Calculated properties

LDA on r²SCAN+rVV10 geometries gives a shorted capacitor of tetragonal (P4mm) BaTiO3 (001) between RuO2-ended SrRuO3(001) electrodes (17 cation planes thick, ending in BaO, cubic perovskite SrRuO3 strained to fit the film, abrupt single-domain model, with Pb in place of all the outermost cations at its top interface, polarized away from the top interface) (remark: not checked against measurements; a band edge is near the Fermi level in r2SCAN+rVV10, so carriers may spill into the film; sensitive to spin in the reference capacitor) a shift of the top interface's electron barrier from the stoichiometric interface's of -0.12 eV.
r²SCAN+rVV10 gives a shorted metal-ferroelectric-metal structure of Pca2_1 Hf0.5Zr0.5O2(001) with Mo(110) as top and bottom electrodes (single-domain ordered alloy 8 cation planes thick, atomically sharp interfaces, body-centered cubic molybdenum strained to the film, top contact with lanthanum replacing every outermost cation and 1/2 oxygen removed per replaced cation, polarization measured from cubic fluorite and directed away from that contact) (remark: not checked against measurements) a shift of the top interface's electron barrier from the stoichiometric interface's of 0.62 eV.
TASK on r²SCAN+rVV10 geometries gives a shorted metal-ferroelectric-metal structure of Pca2_1 Hf0.5Zr0.5O2(001) with W(110) as top and bottom electrodes (8 cation planes thick, ordered alloy, bcc W strained to fit the film, abrupt single-domain model, polarization counted from cubic fluorite, with 1/2 O removed and 1/2 N added for each outermost cation at its top interface, polarized away from the top interface) (remark: not checked against measurements) a shift of the top interface's electron barrier from the stoichiometric interface's of 0.04 eV.
RPBE on r²SCAN+rVV10 geometries predicts that a metal-ferroelectric-metal stack of (001)-oriented P4mm PbTiO3 and Pt(001) electrodes at zero bias (17 cation planes thick, ending in TiO2, fcc Pt strained to fit the film, abrupt single-domain model, with Hf in place of all the outermost cations at its top interface, polarized toward the top interface) (remark: not checked against measurements) has a shift of the top interface's electron barrier from the stoichiometric interface's of 1.28 eV.
LDA on r²SCAN+rVV10 geometries predicts that a ferroelectric Pca2_1 Hf0.5Zr0.5O2(001) film sandwiched between Ti-terminated TiN(111) electrodes under short-circuit conditions (8 cation planes thick, ordered alloy, rock-salt TiN strained to fit the film, abrupt single-domain model, polarization counted from cubic fluorite, with 1 O removed for each outermost cation at its top interface, polarized away from the top interface) (remark: not checked against measurements; the film became distorted at an interface; the reference film became distorted at an interface) has a shift of the top interface's electron barrier from the stoichiometric interface's of 0.18 eV.
r²SCAN+rVV10 gives a shorted metal-ferroelectric-metal structure of Pca2_1 Hf0.5Zr0.5O2(111) with Ru(0001) as top and bottom electrodes (6 cation planes thick, ordered alloy, hcp Ru strained to fit the film, abrupt single-domain model, polarization counted from cubic fluorite, with Al in place of all the outermost cations and 1/2 O removed for each outermost cation at its top interface, polarized toward the top interface) (remark: not checked against measurements) a shift of the top interface's electron barrier from the stoichiometric interface's of -0.21 eV.
TASK on r²SCAN+rVV10 geometries gives a wurtzite-phase Al0.67Sc0.33N(0001) layer between two platinum (111) contacts held at the same potential (8 cation planes thick, ordered alloy with zigzag chains of the rarer cation, fcc Pt strained to fit the film, abrupt single-domain model, with Si in place of all the outermost cations at its top interface, polarized away from the top interface) (remark: not checked against measurements) a shift of the top interface's electron barrier from the stoichiometric interface's of -0.12 eV.
RPBE on r²SCAN+rVV10 geometries predicts that a shorted capacitor of tetragonal (P4mm) PbTiO3 (001) between RuO2-ended SrRuO3(001) electrodes (17 cation planes thick, ending in PbO, cubic perovskite SrRuO3 strained to fit the film, abrupt single-domain model, with Ba in place of all the outermost cations at its top interface, polarized toward the top interface) (remark: not checked against measurements; carriers spilled into the film in r2SCAN+rVV10, so barriers and fields reflect a pinned band edge, not the interface; a band edge is near the Fermi level in r2SCAN+rVV10, so carriers may spill into the film in the reference capacitor) has a shift of the top interface's electron barrier from the stoichiometric interface's of -0.18 eV.
LDA on r²SCAN+rVV10 geometries gives a shorted capacitor of wurtzite Al0.67Sc0.33N (0001) between Al(111) electrodes (8 cation planes thick, ordered alloy with zigzag chains of the rarer cation, fcc Al strained to fit the film, abrupt single-domain model, with 1/3 O added for each outermost cation at its top interface, polarized away from the top interface) (remark: not checked against measurements; an electrode reconstructed; an electrode reconstructed in the reference capacitor) a shift of the top interface's electron barrier from the stoichiometric interface's of 0.78 eV.
r²SCAN+rVV10 gives (0001)-oriented wurtzite Al0.67Sc0.33N between short-circuited titanium-terminated TiN(111) electrodes (8 cation planes thick, ordered alloy with zigzag chains of the rarer cation, rock-salt TiN strained to fit the film, abrupt single-domain model, with 2/3 N added for each outermost cation at its top interface, polarized toward the top interface) (remark: not checked against measurements; the electrode is strained by up to 5.6%) a shift of the top interface's electron barrier from the stoichiometric interface's of -0.02 eV.